Simulation summary

Calculations on Rh2Ge (Pnma) with DFT (PBE) yield an energy of formation of -0.45 eV/atom.

Experimentally, SnWO4 (phase not stated) has a formation enthalpy of -1163 kJ/mol (298 K). Calculations on tin(II) tungstate (SnWO4) (C2) with r2SCAN meta-GGA yield an energy of formation of -1.93 eV/atom.

With r2SCAN meta-GGA, we obtain for Rh4CeB4 (P42/nmc) an energy of formation of -0.60 eV/atom.

Calculations on WOsCsO6 (Imma) with r2SCAN meta-GGA yield an energy of formation of -1.91 eV/atom.

Calculations on NdCuS2 (P21/c) with DFT (PBE) yield an energy of formation of -1.38 eV/atom.

Calculations on PbCdNa2 (Fm-3m) with r2SCAN meta-GGA yield an energy of formation of -0.11 eV/atom.

With DFT (PBE), we obtain for GaBaLiF6 (F-43m) an energy of formation of -3.13 eV/atom.

With r2SCAN meta-GGA, we obtain for Ni2KP (P63/mmc) an energy of formation of -0.35 eV/atom.